{"formula": "C", "sg": "Fd-3m", "case": "Mg on C's site next to Si on C's site, charge +1, spin 1/2, about Cs symmetry, nucleus: C with 4 C at 1.52 to 1.55 Å, 2.34 Å from the atom with the most spin, mean of 2 alike", "xc": "HSE06 hybrid DFT", "remark": "probably depends on the cell's size", "¹³C Fermi contact term a [MHz]": 12.9, "¹³C anisotropic hyperfine parameter b (A∥ = a + 2b) [MHz]": 4.95, "Voronoi atomic spin population ρ [electrons]": 0.033, "spin-up minus spin-down s occupation in the atom's PAW sphere [electrons]": 0.003, "atomic p spin population ρp (PAW sphere) [electrons]": 0.024}
{"formula": "4H-SiC", "sg": "No. 186", "case": "Ti_Si–H_i pair, 4H polytype, charge 0, spin 1/2, on the quasi-cubic site of Si, about Cs symmetry, nucleus: C with 3 Si at 1.83 to 1.85 Å and 1 Ti at 1.98 Å, 1.98 Å from the atom with the most spin, mean of 2 alike", "xc": "DD-PBE0 on HSE06 geometries", "remark": "this charge is never the stable one", "¹³C Fermi contact term a [MHz]": -8.10, "¹³C anisotropic hyperfine parameter b (A∥ = a + 2b) [MHz]": -0.70, "Voronoi atomic spin population ρ [electrons]": 0.001}